Computed values

Formula & Space group & Case & Method & Remark & Result \\
\hline
O₃SiZn & R32 & (0001) in-plane biaxial strain of +2%, no out-of-plane cell relaxation & PBE & - & electron effective mass m* 0.28 mₑ \\
BeCdSSe & P3m1 & - & RPBE & - & θD^el 271.6 K \\
Ba2ZrSnO6 & P4/mmm & - & PBE & without LO-TO splitting & ω_max(Γ) 672 1/cm \\
C₂PbSi & P3m1 & -0.5% biaxial strain parallel to (101̄0) & PBE & - & mean atomic volume 14.2 Å3/atom \\